{"compound": "MgSnTe", "space_group": "F-43m, No. 216", "method": "v2-sregTM", "density of electronic states g(E) within roughly 0.2 eV on either side of the Fermi level [states/eV per atom]": 0.502, "mean carrier speed at the Fermi energy [10⁵ m/s]": 4.807}
{"compound": "AlBTi3", "space_group": "Pm-3m, No. 221", "method": "HSE12", "density of electronic states g(E) within roughly 0.2 eV on either side of the Fermi level [states/eV per atom]": 0.373}